compound & system & method & remark & quadrupole coupling C_Q of ¹⁷O [MHz] \\
\hline
low-density a-InGaZnO$_{4}$ (ρ = 5.24 g/cm³) & O atom (bonded to 2 Ga and 1 Zn; to 2 Ga and 2 Zn without the defect; 2.70 Å from the defect) at an O vacancy holding two H (charge 0; as two H on metals; the missing O was bonded to 2 Ga and 1 Zn; nearest metals Ga at 1.7 Å, Ga at 1.9 Å, Zn at 3.4 Å, In at 3.9 Å and Ga at 4.1 Å) & LAK on r²SCAN geometries & such values missed their lab check; a learned potential made the glass & -4.14 \\